DFT results

Hf2TaIr in P4/mmm, no. 123, Ir-site Pt (PtIr), 1 in 8 by r2SCAN => lattice constant a 3.276 Å, lattice constant c 6.929 Å, mean distance from the doped site to its 8 nearest neighbours 2.842 Å, change in volume per atom 0.229 %
TaPd7 in C2/m by r2SCAN => lattice constant a 5.588 Å, lattice constant b 5.588 Å, lattice constant c 8.224 Å